Computed values

Task: estimate the r²SCAN + T-matrix and Boltzmann transport result for Ti on Zn's site in ZnInGaO4 (R3m) (ordered model, charge +2, no free-carrier scattering, 1e20 defects/cm³, averaged over directions) (remark: this method missed its lab check on dopants that give free carriers; the defect's scattering is probably a little low; the real, disordered material conducts heat much less well; probably a little high, from the phonon mesh).
Answer: reduction in lattice thermal conductivity at room temperature 13 % and defect-induced thermal resistivity at room temperature 6.1 m K/kW

Q: What does TASK give for an O vacancy near the interface in HfO₂/SiO₂/Si(110) (within the amorphous HfO₂ layer, at a distance of 2.9 Å from its first boundary with SiO₂ (interface 2), site with 4 nearest-neighbor Hf) (remark: one site in one model; shallow levels aren't counted; the defect moves or rebonds away from this site; a lower structure may be missing)?
A: The defect charge stable across the Si bandgap is 2 e.

Task: estimate the r²SCAN ΔSCF on r²SCAN+rVV10 geometries result for a surface Al atom (bonded to 4 O, and to C of the adsorbate; 1.5 Å below the adsorbate-free surface's top heavy atom) beside intact adsorbed CH2 on a-Al₂O₃ functionalized with OH at 7.2 groups/nm² (coverage = 0.90/nm2) (remark: one small patch, and a learned potential made the glass; the surface is metastable, as it has a lower form; at best metastable, as a reacted form is lower; a bond of the surface opens).
Answer: Al 2p3/2 binding energy shift relative to the substrate peak 0.19 eV, Al 2p3/2 XPS shift due to initial-state effects, measured from the substrate's own peak 0.04 eV and final-state contribution to the Al 2p3/2 core-level shift relative to the substrate peak 0.15 eV

Q: What does r²SCAN+rVV10 give for pseudomorphic Os on TiN(111), with a full layer of O in the places of the next N (3 monolayers) (remark: an idealized termination)?
A: The work function is 4.97 eV, the minimum first-layer–substrate O distance is 2.07 Å, the mean Bader charge per first-layer atom is 0.20 e, the abs(μ_spin) per atom (Hirshfeld, top layer) is 0.00 Bohr magnetons and the εd − EF (top layer) is -1.50 eV.

Task: estimate the rev-vdW-DF2 result for the reaction TaBr5(g) + 9 SiH2I2(g) → TaSi2(s) + 9/2 SiI4(g) + 5/2 SiBr2(g) + 9 H2(g) (remark: this method missed its lab check, putting depositions too far uphill).
Answer: electronic energy of reaction 1.60 eV, Gibbs free energy change at 200 °C for gaseous reactants and products each at 1 bar -1.47 eV, Gibbs free energy change at 300 °C for gaseous reactants and products each at 1 bar -2.03 eV and Gibbs free energy change at 400 °C for gaseous reactants and products each at 1 bar -2.60 eV

Task: estimate the PBEsol at r²SCAN's lattice result for B on Si's site next to S on O's site in α-quartz SiO2 (P3221) (charge -1, C1 symmetry, local vibrational mode: the 2nd highest of 2, in a phonon gap) (remark: its lab check passed, but had no case like this; may lie within the host's longitudinal optical band).
Answer: harmonic frequency 895 cm⁻¹

Q: What does RPBE//rev-vdW-DF2 give for the (213) surface of MoSi2 (I4/mmm) (axes: 3.2 × 3.2 × 7.9 Å) (remark: not checked against measurements)?
A: The surface formation energy is 2.20 J/m^2.

Q: What does r²SCAN give for As migration along the Σ5 (310)[001] symmetric tilt grain boundary in fcc Cu (remark: this method missed its lab check)?
A: The energy penalty for substitutional occupancy by As relative to its most stable state there is 0.00 eV, the excess energy of the As_Cu–V_Cu defect complex over the most favorable As state there is 0.49 eV and the interstitial or interstitialcy As defect energy, with the most stable As state there as zero is 0.35 eV.

Q: What does transition-state theory on optB88-vdW//r²SCAN+rVV10 give for isopropoxodimethylaluminium adsorbed on a full inhibitor layer of acetylacetone (enol) (bound by Hacac → C5H7O2* + ½ H2; 2.5 per nm²) on Ru (0001), bare (surface cell area 1.57 nm²) (remark: not checked against measurements; with estimated vibrations)?
A: The Arrhenius Ea for molecular desorption at 250 °C is 1.49 eV, the log10 of the rate coefficient for molecular desorption in s⁻¹ at 150 °C is 1.9, the log10 of the rate coefficient for molecular desorption in s⁻¹ at 250 °C is 5.3 and the log10 of the rate coefficient for molecular desorption in s⁻¹ at 350 °C is 7.6.

Q: What does B3LYP-D4/C-PCM give for the second intermediate in the aqueous cleavage of the Si-O bond of Si(OH)3-OPO(OH)2 (a cluster model of phosphosilicate glass) by HF with H3O⁺ (3 further explicit waters, etchant at 1 mol/L, its parts already together, associative path; at this point: adduct)?
A: The Si-O bond distance (bond to the leaving group) is 1.775 Å, the Si-F bond length (entering group) is 1.702 Å and the angle between the newly formed bond and the leaving-group bond is 178 °.

Task: estimate the optB88-vdW//r²SCAN+rVV10 result for the reaction HfCp(NMe2)3 → Hf(C5H5)(NMe2)2* + NMe2* (HfCp(NMe2)3 = (cyclopentadienyl)tris(dimethylamido)hafnium) on amorphous HfO2 with 6.7 OH per nm² (1.19 nm² cell) (remark: not checked against measurements; one patch of a glass that a learned potential made; the path is probably at a poor site).
Answer: reaction energy to the adsorbed products relative to the separated reactants (annealed surface) -1.43 eV

Task: estimate the r²SCAN result for GaN, layered hexagonal, buckling suppressed by constraint, B dopant on 16.7% of cation sites (epitaxially strained to the (0001) plane of the wurtzite phase at -3% biaxial strain, single Ga₄₀B₈N₄₈ SQS) (remark: not checked against measurements).
Answer: unit-cell edge length a 2.984 Å and lattice parameter c 6.236 Å

Task: estimate the r²SCAN result for a Zn atom (bonded to 5 O; 3.62 Å from the defect) at an O vacancy holding two H (charge 0; as two H on metals; the missing O was bonded to 2 In and 2 Zn; nearest metals Zn at 1.9 Å, In at 2.1 Å, In at 2.2 Å, Zn at 3.0 Å and Zn at 3.3 Å) in amorphous oxide of In and Zn in the atomic ratio 1:2 (remark: such values missed their lab check; a learned potential made the glass).
Answer: ⁶⁷Zn quadrupolar coupling constant C_Q 21.4 MHz and electric-field-gradient (EFG) asymmetry η 0.48

Q: What does RPBE//rev-vdW-DF2 give for the reaction Ni(acac)* → Ni* + acac* on Ni/Si-terminated NiSi(111) (acac: acetylacetonate) (remark: the barrier may be far too high, as the path may not begin at the reactant's lowest pose)?
A: The energy barrier for the surface reaction from the adsorbed initial state is 0.61 eV.

Task: estimate the transition-state theory with Eckart tunneling on ωB97M-V//ωB97X-D3(BJ) result for the addition reaction WOCl₄ + NH₃ → W(NH₂)(OH)Cl₄ in the gas phase (remark: not checked against measurements; may be far slower at low pressure).
Answer: log10 of the ratio of reaction rate to collision rate at 100 °C in the high-pressure limit -21.9, log10 of the ratio of reaction rate to collision rate at 200 °C in the high-pressure limit -18.2, log10 of the ratio of reaction rate to collision rate at 300 °C in the high-pressure limit -15.8 and log10 of the ratio of reaction rate to collision rate at 400 °C in the high-pressure limit -14.0

Task: estimate the transition-state theory on rev-vdW-DF2//r²SCAN+rVV10 (no better than guessing on published processes) result for the initial uptake of MoCl5 after the inhibitor 3-hexyne (100 Pa; a full layer wherever it stays) on bare Cu(111) vs. a-SiO₂ (4.1 OH/nm²) (at 10 Pa precursor) (remark: this method missed its lab check on sticking probabilities; first steps on ideal surfaces, not a film's selectivity; one patch of a glass that a learned potential made; the slab has a lower form; this approach missed its lab check on selectivity; uptake on Cu(111) is rough; uptake on SiO2 may be too low).
Answer: log10 of the relative uptake rate on Cu(111) versus SiO₂ at 400 °C 2.5 and log10 of the relative uptake rate on Cu(111) versus SiO₂ at 550 °C 1.9

Task: estimate the ωB97M-V//ωB97X-D3(BJ) result for gaseous MgH(OMe) (name: hydrido(methoxo)magnesium).
Answer: contribution of magnesium 3s atomic orbitals to the molecular orbital holding the excess electron in the relaxed anion 41 %, contribution of hydrogen 1s atomic orbitals to the molecular orbital holding the excess electron in the relaxed anion 14 %, fraction of the excess-electron orbital not spanned by the occupied free-atom shells at the anion equilibrium geometry 42 % and RMS radius of the excess-electron orbital in the relaxed anion 2.7 Å

Task: estimate the ωB97X-D3(BJ) result for gaseous MnI(CO)4⁻ (doublet, anion of: tetracarbonyliodomanganese).
Answer: charge on the Mn atom from Hirshfeld population analysis (HPA) -0.12 e, charge on the I atom from Hirshfeld population analysis (HPA) -0.36 e, lowest sum of C and O Hirshfeld charges within one carbonyl ligand -0.16 e, maximum Hirshfeld partial charge among the CO ligands -0.09 e, integrated spin density on the Mn atom (Hirshfeld partitioning) 0.73 and integrated spin density on the I atom (Hirshfeld partitioning) 0.07

Q: What does HISS give for Pd on Si's site in zinc-blende SiGe (F-43m) (an ordered alloy, net spin 0 μB at charge 0 and 1 μB at charge -1) (remark: the same atoms are lower as another defect; the spin is unsure; other motions may carry the capture; the carrier changes its orbital on the way; such barriers missed their lab check, and real ones can be far lower)?
A: The activation barrier for capture of a hole at charge -1, Marcus model is 0.69 eV.

Task: estimate the HSE06 on r²SCAN geometries result for a Zn atom (neighbours O at 1.96, 1.96, 2.02 and 2.11 Å; nearest metal Ga at 2.88 Å; 4.61 Å from the defect) at an O vacancy (charge +1; the missing O was bonded to 2 Ga and 1 Zn; nearest metals Ga at 1.5 Å, Zn at 2.3 Å, Ga at 2.4 Å, Ga at 3.0 Å and Zn at 3.5 Å) in amorphous Ga-Zn oxide (Ga:Zn = 5:1) (remark: a learned potential made the glass; this form is never the stable one in HSE06).
Answer: spin-up minus spin-down s-electron count in the atomic PAW sphere 0.002 electrons, spin-up minus spin-down p occupancy of the atom's PAW sphere 0.001 electrons and spin-up minus spin-down d occupation in the atom's PAW sphere 0.002 electrons

Q: What does a mean-field microkinetic model on RPBE//rev-vdW-DF2 (worse than guessing on published processes) give for thermal ALD of Rh on Rh(111) from RhF6, then H2 (doses: 10 Pa for 2 s then 100 Pa for 10 s, with 5 s purges) (remark: this model missed its lab check; saturation is unsure, as dense layers rebuild the surface; no growth of Rh; that may be false, as this functional puts deposition too far uphill)?
A: The net GPC (Rh, 100 °C) is 0.00 atoms/nm² and the net GPC (Rh, 200 °C) is 0.020 atoms/nm².

Task: estimate the r²SCAN+rVV10 with HSE06 band edges result for the point defect S_Se in monoclinic diarsenic triselenide (2-fold As-coordinated 4e site, d_avg = 2.41 Å, each μ fixed at its elemental-phase value) (remark: not checked against measurements).
Answer: formation energy with the Fermi level at midgap -0.09 eV and energetically most favorable charge state, Fermi level halfway between VBM and CBM 0.00 e

Q: What does r²SCAN+rVV10 give for the band of the bend of OH bonded to three Zn (the lower in wavenumber of 2 such; one mode per cell) on hydroxylated w-ZnO(0001) with a bridging OH density of 5.6 nm⁻² (1.1 nm² surface cell) (remark: such values missed their lab check in r2SCAN+rVV10; the slab has an unscreened polarization field)?
A: The harmonic vibrational frequency is 411 cm⁻¹ and the ω_harm (D in place of H) is 308 cm⁻¹.

Task: estimate the PBE0-D3(BJ) result for gaseous Al(iPr-amd)3 (iPr-amd: N,N'-diisopropylacetamidinato).
Answer: μ 0.19 D, HOMO energy level -5.24 eV, calculated E_LUMO − E_HOMO 5.01 eV, vibrational zero-point energy 1937.5 kJ mol⁻¹, standard molar entropy at 298 K 936 J/(mol K) and harmonic wavenumber of the strongest infrared band 1607 cm⁻¹